{"compound": "spinel LiO4Ti2", "method": "PBE+D3", "magnetic moment [μB per atom]": 0.00}